DFT results

| formula | space group | system | method | remark | result |
|---|---|---|---|---|---|
| Pca2₁ HfO₂ with 3.12% Ba on cation sites, compensated by vacancies on 1.56% of O sites | - | (111) thin film, in-plane biaxial strain -2%, one Hf₃₁BaO₆₃ quasirandom supercell, homogeneous ferroelectric switching along the Pbcm path in which O²⁻ penetrates the cation planes | r2SCAN+rVV10 | this method missed its lab check; real films switch at far lower fields | Ec (intrinsic, max. path slope, forward) 18.1 MV/cm; backward-switching intrinsic Ec, from the steepest gradient of the energy–polarization path 21.3 MV/cm |
| wurtzite GaN | P63mc | Li on Ga's site next to interstitial Li, charge -1, Cs symmetry, local vibrational mode: the 4th highest of 9 found about its light atoms, in a phonon gap | DFT (r2SCAN) | further local modes may be missing | fractional contribution to the kinetic energy of the mode from one nitrogen atom located 2.07 Å from the defect lithium 0.26; fractional contribution to the kinetic energy of the mode from one nitrogen atom located 2.06 Å from the defect lithium 0.24; fractional contribution to the mode's kinetic energy from the defect lithium atom whose nearest nitrogen neighbour is further away 0.24; fractional contribution to the mode's kinetic energy from the defect lithium atom whose nearest nitrogen neighbour is closer 0.16; displacement angle θ from the c axis (defect Li with the longer nearest-N distance) 90 ° |
| a bilayer of H-WSTe (Te-W-S from the bottom) on MoSe2 in AbA AcA stacking | - | sites lettered from the bottom, anions in capitals, strained to a common lattice | optB86b-vdW | not checked against measurements | electrostatic potential step Δφ across the slab (vacuum above minus below) -1309.0 mV |
| PSG with a 1:8 P:Si atomic ratio (modeled as Si₃₂P₄O₇₄) | - | one HF molecule, energetically preferred site in one glass model, centered 2.43 Å from the nearest atom of the unperturbed network, closest approach H–O at 1.53 Å | r2SCAN on r2SCAN+rVV10 geometries | not checked against measurements; the glass is a bond-switching model | dissolution energy (referenced to the free gas, negative if favorable) -0.65 eV |
| Pca2₁ ZrO₂ with 9.38% Ca on cation sites, compensated by vacancies on 4.69% of O sites | - | 0 GPa, Zr₂₉Ca₃O₆₁ quasirandom supercell, single configuration, single domain, 1-axis on the long axis, 3-axis on the polarization vector as defined from cubic fluorite | r2SCAN+rVV10 | not checked against measurements; the polar phase is strongly distorted; uncertain, as one strain is very soft; functionals disagree widely | piezo coefficient d33 -1.5 pm/V |
| bare Ru(0001) slab | - | surface Ru atom (bonded to 9 Ru, and to F of the adsorbate; level with the adsorbate-free surface's top heavy atom; one of 3 alike) beside reacted SF4 (split into F3S (on Ru) and F (on Ru)), surface coverage 0.99 nm⁻² | PBEsol ΔSCF on r2SCAN+rVV10 geometries | its lab check passed, but had no case like this; other products may be lower | binding energy of the Ru 3d5/2 photoemission line (zero at the Fermi level, calibrated using one measured line) 279.76 eV; XPS chemical shift of Ru 3d5/2 from the substrate component -0.23 eV |
| clean Al-terminated AuAl(001) surface (P21/m) | - | cut with its top layer 1.02 Å above the next (Au) layer, primitive surface cell, cell with β = 92° | DFT (r2SCAN) | not checked against measurements | fraction of electrons reflected into a different band 0.28 |
| glassy Si₄O₅N₂ | - | reaction Si-N + H2O → Si-OH + H-N of one molecule with one Si-N bond, single representative site, d(Si–N) = 1.73 Å, attacked Si coordination: 2 O + 2 N, leaving N coordination: 3 Si, ∠Si–N–Si = 107° and 129° to the breaking bond | transition-state theory on r2SCAN+rVV10 | not checked against measurements; a learned potential made the glass; other bonds change too; the attacked bond doesn't fully break; no tunnelling or back reaction | log10 of the reaction rate per bond in s⁻¹ at 400 °C, in equilibrium with the gas at 1 bar -4.4; log10 of the reaction rate per bond in s⁻¹ at 900 °C, in equilibrium with the gas at 1 bar -0.3 |